## In1 P1 (space group F-43m), ordered alloy with Mg on 1 of 8 In sites, neutral In7MgP8 supercell, space group F-43m, (111)[11-2] shear, all other stress components relaxed
DFT-r2SCAN results
separation of the indium–phosphorus neighbours most extended by the load when sheared to 17.5% strain: 2.595 Å
separation of the indium–phosphorus neighbours most extended by the load when sheared to 21% strain: 2.603 Å
separation of the indium–phosphorus neighbours most extended by the load when sheared to 24.5% strain: 2.611 Å
separation of the indium–phosphorus neighbours most extended by the load when sheared to 28% strain: 2.622 Å
separation of the indium–phosphorus neighbours most extended by the load when sheared to 31.5% strain: 2.634 Å
separation of the indium–phosphorus neighbours most extended by the load when sheared to 35% strain: 2.648 Å